DFT results

According to PET-OMat-S (machine-learned potential), MoPt2 in Immm (-1.5% uniaxial strain along [100]) (remark: without LO-TO splitting) has an ω$_{max}$(Γ) of 180 cm-1.
At the HSE level, TaMo2Si2C5 in P3m1 (remark: without LO-TO splitting) shows an ω$_{max}$(Γ) of 827 cm-1.
At the r²SCAN level, ZrSn$_3$O$_8$ in Pmmm, #47 (remark: without LO-TO splitting) shows an ω$_{max}$(Γ) of 777 cm-1.
At the GGA-PBEsol level, Pt$_9$Al$_2$Ga in P$\bar{3}$m1, #164 (remark: without LO-TO splitting) shows an ω$_{max}$(Γ) of 245 cm-1.
According to rVV10, orthorhombic germanium telluride ((001)-plane biaxial strain: +1%) (remark: without LO-TO splitting) has an ω$_{max}$(Γ) of 142 cm-1. Experiment gives unstrained GeTe (rhombohedral, R3m) a highest zone-centre phonon of 140 cm⁻¹ (A1 mode, Raman).
At the GGA-PBEsol level, Mg$_2$Pd$_3$Zn in P4/mmm, #123 (remark: without LO-TO splitting) shows an ω$_{max}$(Γ) of 294 cm-1.
According to r²SCAN, CaAuInGa in C2/m, #12 (under an applied pressure of 4.5 GPa) (remark: without LO-TO splitting) has an ω$_{max}$(Γ) of 223 cm-1.
At the r²SCAN level, YRhTe in F-43m (remark: without LO-TO splitting) shows an ω$_{max}$(Γ) of 184 cm-1.
At the HISS+SOC level, CsZn4BiAs2 in P4/mmm (at 2 GPa) (remark: without LO-TO splitting) shows an ω$_{max}$(Γ) of 226 cm-1.
At the r²SCAN+D3(BJ) level, rhombohedral HfZrSnS6 in R3 (at the lattice parameters of HfTiSnS6) (remark: without LO-TO splitting) shows an ω$_{max}$(Γ) of 347 cm-1.
At the GGA-PBEsol level, NaBC in P-6m2 (remark: without LO-TO splitting) shows an ω$_{max}$(Γ) of 1071 cm-1.
According to SevenNet-0 (machine-learned potential), SnSi$_3$CGe$_3$ in P3m1, #156 (remark: without LO-TO splitting) has an ω$_{max}$(Γ) of 645 cm-1.
According to rev-vdW-DF2, BiTeS in C2/m (remark: without LO-TO splitting) has an ω$_{max}$(Γ) of 187 cm-1.
At the r²SCAN level, In$_2$GaAsSb$_2$ in P3m1, #156 (remark: without LO-TO splitting) shows an ω$_{max}$(Γ) of 220 cm-1.
According to GGA-PBEsol, AgMgSn in I4mm, #107 (remark: without LO-TO splitting) has an ω$_{max}$(Γ) of 200 cm-1.
According to r²SCAN+D3(BJ), calcium ferrite-type CaAl$_2$O$_4$ in Pnma, #62 (remark: without LO-TO splitting) has an ω$_{max}$(Γ) of 802 cm-1.